1. Ge2ZrF8 (C2/m), +1% uniaxial strain along [010]: HSE06 theoretical lowest direct band-gap energy E$_{dir}$ 5.709 eV
2. Ca<sub>8</sub>BiAsTe<sub>4</sub>Br<sub>2</sub> (#21): CAM-B3LYP theoretical lowest direct band-gap energy E$_{dir}$ 4.023 eV
3. Ba3ZnSe4 (R-3c), +0.8% uniaxial strain along [0001]: B1WC theoretical lowest direct band-gap energy E$_{dir}$ 2.757 eV, median energy of optical excitations 6.500 eV
4. BrCl$_6$K (C2/m, no. 12), +3% shear strain between [100] and [010]: PBEsol (remark: doubtful: it relaxed to a cell whose proportions differ from the given one's by over 8%) theoretical lowest direct band-gap energy E$_{dir}$ 1.781 eV